Calculated properties

Within MVS, VFeCoNi intermetallic (Pmmm) (lattice fixed to that of VFeCoAg) (remark: doubtful) is found to have a net spin moment of 0.5 Bohr magnetons per atom. perovskite O3SrV ([110]–[001] shear strain: +6.75%) was studied in r2SCAN+SOC, where its net spin moment equals 0.2 Bohr magnetons per atom. C4SiTa2Ti (P3m1) (ordered, space group P3m1, 10% unlike pairs) was studied in v2-sregTM (remark: doubtful: the average over energy may be far from the value at the Fermi level itself, and can even change the other way), where its density of states within about 0.4 eV of the Fermi energy equals 0.310 states/eV per atom. Ta3Nb4Co6 (R-3m) (+0.75% biaxial strain in the (0001) plane) was studied in r2SCAN, where its average volume per atom equals 14 Å³ per atom. Within PBEsol, FeIr6Cu (P4/mmm) is found to have a calculated density of 19.59 g/cm³, a mean nearest-neighbour (NN) spacing of 2.654 Å, a lattice constant a of 3.779 Å, a unit cell dimension c of 7.555 Å and an Ir-site bond length averaged over the 12 nearest neighbours of 2.672 Å. the potassium indium titanium chloride KIn2TiCl6 (R3) was studied in PET-OMat-S (machine-learned potential), where its G_VRH equals 3.04 GPa, its Hill Young's modulus EH equals 8.50 GPa, its second-order elastic constant C11 equals 22.86 GPa, its second-order elastic constant C12 equals 17.46 GPa, its second-order elastic constant C13 equals 10.51 GPa and its second-order elastic constant C33 equals 13.17 GPa. SiGe (P-6m2) was studied in r2SCAN, where its lowest zone-center optical phonon frequency (negative if imaginary) equals 65.32 cm^-1. Within BEEF-vdW, LaAuInGa2 intermetallic (Imm2) is found to have a formation energy from the elements of -0.5 eV atom⁻¹. Within PBEsol, Hf5ZrS3 (R3) is found to have a second-order elastic constant C33 of 217.3 GPa, a second-order elastic constant C44 of 95.43 GPa, a Poisson's ratio (Voigt–Reuss–Hill average) of 0.317, a longitudinal sound speed in the polycrystalline material of 4.587 km s⁻¹, a polycrystalline shear wave velocity of 2.373 km s⁻¹ and an elastic Debye temperature θD of 296.7 K. VTe3 (P21/m) was studied in r2SCAN+rVV10, where its net spin moment equals 0.2 Bohr magnetons per atom. Within r2SCAN+D3(BJ), C12H16ZnN2S8 (C2/m) is found to have a calculated E_gap of 1.4 eV. PbVNO2 (P4/mmm) (on the lattice of PbTaNO2) was studied in r2SCAN, where its density of states within about 0.2 eV of the Fermi energy equals 0.291 states/eV per atom and its largest atomic spin magnetic moment equals 0.767 μ_B.